DFT results

When BaCaMn2O5 (P4/mmm) is calculated with HSE06, the computed smallest direct gap is 3.09 eV. When La2Au4GaSn3 (P-4m2, tetragonal) is calculated with r2SCAN, the Au–Sn nearest-neighbor distance is 2.65 Å, the Au–Ga nearest-neighbor distance is 2.69 Å and the La–Sn nearest-neighbor distance is 3.49 Å. We ran r2SCAN on Cu7Ag (I4/mmm) and found that its L* value is 86, its redness (a*) is 1, its b* coordinate in CIELAB colour space is 8 and its colour coordinate C* (CIELAB) is 8. We ran r²SCAN+rVV10 on CsNa2BiBr6 (R3, rhombohedral) and found that its magnitude of e²qQ/h at the Bi site is 44.4 MHz and its frequency of the uppermost Bi NQR line is 7.40 MHz. When Tl2Y2Te3S (P3m1, trigonal) is calculated with r²SCAN+rVV10, the enthalpy of formation is -1.34 eV atom⁻¹. When Ba2Cu(BO3)2 (C2/m, monoclinic) is calculated with r2SCAN, the ratio of bulk modulus to shear modulus is 2.57, the longitudinal sound velocity vL is 4.69 km s⁻¹, the speed of sound (transverse waves) is 2.38 km s⁻¹, the average elastic wave velocity vm is 2.66 km s⁻¹, the TD is 332 K and the minimum lattice thermal conductivity κ_min is 0.92 W/(m·K). We ran r2SCAN on V2Ni2Pd (P4/mbm, tetragonal) and found that its enthalpy of formation is -0.16 eV atom⁻¹. We ran r²SCAN+rVV10 on Tl2CaThSe4 (P2/m) and found that its average Bader volume of Tl is 31.5 Å3, its average Bader volume of Ca is 14.1 Å3, its average Bader volume of Th is 22.2 Å3 and its average Bader volume of Se is 35.5 Å3.